First-principles data

Task: estimate the SevenNet-0 (machine-learned potential) result for Mg9InSi2 in P4/mmm.
Answer: bulk modulus 40 GPa